DFT results

[SG4] RbInBiH (#156) (remark: without LO-TO splitting): highest Γ-point phonon frequency = 1362 cm-1
[r²SCAN+D3(BJ)] CH3SiNO (Pnma), at 2 GPa (remark: without LO-TO splitting): highest Γ-point phonon frequency = 2377 cm-1
[r²SCAN] Ba7Y3O2 (Cmmm) (remark: doubtful: it relaxed to a cell whose proportions differ from the given one's by over 8%; without LO-TO splitting): highest Γ-point phonon frequency = 176 cm-1
[PET-OMat-S (machine-learned potential)] Fe5GaPb2 (#139) (remark: without LO-TO splitting): highest Γ-point phonon frequency = 216 cm-1
[MACE-MPA-0 (machine-learned potential)] ordered NbV3Si0.5Ge1.5 (#5) (remark: without LO-TO splitting): highest Γ-point phonon frequency = 338 cm-1
[PET-OMat-S (machine-learned potential)] TaW2Al (Fm-3m) (remark: without LO-TO splitting): highest Γ-point phonon frequency = 298 cm-1
[optPBE-vdW] LiTiCoSn (#216) (remark: without LO-TO splitting): highest Γ-point phonon frequency = 437 cm-1
[PET-OMat-S (machine-learned potential)] Co3PtNi2 (#10) (remark: without LO-TO splitting): highest Γ-point phonon frequency = 270 cm-1
[GGA-PBEsol] ordered NaIn0.5Al0.5S2 (#82) (remark: without LO-TO splitting): highest Γ-point phonon frequency = 443 cm-1
[GGA-PBEsol] Na2MgGeS4 (I-42m) (remark: without LO-TO splitting): highest Γ-point phonon frequency = 400 cm-1
[PET-OMAD-S+D3(BJ) (machine-learned potential)] CuHg2AlTe4 (Pmn21) (remark: without LO-TO splitting): highest Γ-point phonon frequency = 318 cm-1
[SevenNet-l3i5 (machine-learned potential)] Co4Cu3 (#166) (remark: without LO-TO splitting): highest Γ-point phonon frequency = 340 cm-1
[PET-OMat-S (machine-learned potential)] Lu4SiSe3 (I4/mmm) (remark: without LO-TO splitting): highest Γ-point phonon frequency = 335 cm-1
[GGA-PBEsol] ordered Hf0.5Ti2.5GaO (#38) (remark: without LO-TO splitting): highest Γ-point phonon frequency = 520 cm-1
[MACE-MPA-0 (machine-learned potential)] LaAlTa2O8 (#3) (remark: without LO-TO splitting): highest Γ-point phonon frequency = 810 cm-1
[GGA-PBEsol] Sr2Au2Bi (#127) (remark: without LO-TO splitting): highest Γ-point phonon frequency = 142 cm-1
[GGA-PBEsol] Ti2MoAl (P4/mmm) (remark: without LO-TO splitting): highest Γ-point phonon frequency = 316 cm-1
[PET-OMat-S (machine-learned potential)] Cs2BeSi (#63) (remark: without LO-TO splitting): highest Γ-point phonon frequency = 678 cm-1
[PET-OMAD-S+D3(BJ) (machine-learned potential)] C4H6Cl10Si4 (P-1) (remark: without LO-TO splitting): highest Γ-point phonon frequency = 2986 cm-1
[r²SCAN+D3(BJ)] BiAt3 (#148) (remark: without LO-TO splitting): highest Γ-point phonon frequency = 120 cm-1
[MACE-MPA-0 (machine-learned potential)] IrAu7 (#225) (remark: without LO-TO splitting): highest Γ-point phonon frequency = 147 cm-1
[PET-OMat-S (machine-learned potential)] Rh2NiAl4 (#166) (remark: without LO-TO splitting): highest Γ-point phonon frequency = 345 cm-1
[PET-OMat-S (machine-learned potential)] ordered Mg0.5Zn0.5ZrPt2 (#166) (remark: without LO-TO splitting): highest Γ-point phonon frequency = 274 cm-1
[PET-OMat-S (machine-learned potential)] Tl3SbBr6 (#225) (remark: without LO-TO splitting): highest Γ-point phonon frequency = 162 cm-1
[SevenNet-l3i5 (machine-learned potential)] V8Pt (I4/mmm) (remark: without LO-TO splitting): highest Γ-point phonon frequency = 271 cm-1
[MEAM (force field)] Mn13Fe3 (#38) (remark: without LO-TO splitting): highest Γ-point phonon frequency = 232 cm-1
[vdW-DF2] AsSeCl (P21/m) (remark: without LO-TO splitting): highest Γ-point phonon frequency = 235 cm-1
[GGA-PBEsol] V3Te4 (R-3) (remark: without LO-TO splitting): highest Γ-point phonon frequency = 293 cm-1
[GGA-PBEsol] TiZr2Cu (#99) (remark: without LO-TO splitting): highest Γ-point phonon frequency = 238 cm-1
[MACE-MPA-0 (machine-learned potential)] Re4Fe2PtNi3 (#99) (remark: without LO-TO splitting): highest Γ-point phonon frequency = 229 cm-1
[MACE-MPA-0 (machine-learned potential)] Pt2Ir3Al5 (#123) (remark: without LO-TO splitting): highest Γ-point phonon frequency = 362 cm-1
[GGA-PBEsol] TiPtGe (#11) (remark: without LO-TO splitting): highest Γ-point phonon frequency = 324 cm-1